clean Cu$_2$O(111) surface, F atom (bonded to 2 Cu of the surface) of reacted NF3 (split into NO (with O from the slab, with no bond to the surface) and 3 × F (on Cu)), coverage 0.81 per nm² | r2SCAN on r2SCAN+rVV10 geometries (remark: another termination may be more stable; the surface is metastable, as it has a lower form; includes a rearrangement of the slab; other products may be lower; less sure, as electrons probably drifted into a level that the hole pulls down) | Bader charge of F (with the core hole, counting its charge) -0.04 e | adsorbate's gain of Bader electrons with the core hole (which overstates the charge transfer) 0.41
hexagonal tantalum diboride (TaB$_2$) [P6/mmm], interstitial F ($\mathrm{F_{i}}$) diffusion, at the highest saddle for diffusion in three dimensions, F next to 2 B | r2SCAN (remark: the real crystal is probably full of vacancies, unlike this ideal one) | Bader charge of F -1.03 e | Bader volume of F 7.5 Å³
one additional F atom incorporated in an amorphous Ru$_{80}$P$_{20}$ matrix, in one cell, at the highest saddle of the easiest endless path, with nearby atoms Ru 2.00, Ru 2.12, P 2.16 Å away | r2SCAN (remark: a learned potential made the glass) | Bader charge of F -0.74 e | rough partial volume of F 13.9 Å³ | largest displacement of a host atom (one of P) 1.25 Å
tetragonal TiTaN$_2$ [I4$_1$/amd], interstitial F ($\mathrm{F_{i}}$) diffusion, at the highest saddle for diffusion within the (001) plane, F next to 1 Ti and 1 Ta and 2 N, host N displaced off the lattice sites | r2SCAN (remark: the real crystal is probably full of vacancies, unlike this ideal one) | Bader charge of F -0.79 e | Bader volume of F 7.7 Å³